Ba2Sn8Sb (space group #2)
functional: r2SCAN
mean atomic volume: 31 A^3/atom

Sc2RuGe2 (space group P4/mbm)
functional: r2SCAN
mean atomic volume: 17 A^3/atom

LaGdO2Te (space group #107)
functional: r2SCAN
mean atomic volume: 21 A^3/atom

Ni3Pt5 (space group #123)
functional: r2SCAN
mean atomic volume: 14 A^3/atom

Mg2Ir5ZnP2 (space group P4/mbm)
functional: r2SCAN
mean atomic volume: 14 A^3/atom

MnIrPt14 (space group #38)
functional: r2SCAN
mean atomic volume: 15 A^3/atom

Zr2TiNiPd3As4 (space group Pm)
functional: r2SCAN
mean atomic volume: 17 A^3/atom

Ca2InAlO5 (space group #36)
functional: r2SCAN
mean atomic volume: 12 A^3/atom

Hf3Mn3Ge2Si (space group #189)
functional: r2SCAN
mean atomic volume: 16 A^3/atom

HgMnTc2O8 (space group #164)
functional: r2SCAN+U+rVV10
mean atomic volume: 18 A^3/atom

MgRuGe2 (space group #63)
functional: r2SCAN
mean atomic volume: 16 A^3/atom

Ta4WRh (space group #123)
functional: r2SCAN
mean atomic volume: 17 A^3/atom